Calculated properties

With DFT (PBEsol), we obtain for TaZn3 (No. 194) (remark: without LO-TO splitting) an ω_max(Γ) of 237 1/cm.
Calculations on lead incorporated on the sodium sublattice (next to 3 As, 1 Li and 2 Na) in Cs2Na3LiAs2 (No. 6) (substituted fraction x = 1/12) with r2SCAN meta-GGA (remark: doubtful: the moment doesn't fit the electron count, so bands are partly filled on this k-mesh) yield a net magnetic moment of the simulation cell (spin only) of 0.750 μ_B and a maximum site-projected spin moment of 0.145 μ_B.
Calculations on Al substituting for Sn in YNiSn (P31m) (1 in 9) with HSE06 hybrid DFT yield a substitution energy E_sub of 0.37 eV.
Calculations on a neutral tin monovacancy (3-fold site) in Sn4Bi2P (No. 166) (28 atoms/cell) with r2SCAN+SOC yield a mean density of states in a window of roughly ±0.4 eV centred on E_F of 0.435 states/eV per atom.